RPBE gives F diffusion along the Σ5 (210)[001] symmetric tilt grain boundary in fcc Al (remark: the same calculation in r2SCAN missed its lab check) an energy of the segregated solute minus that at its most stable site in bulk Al of -0.63 eV.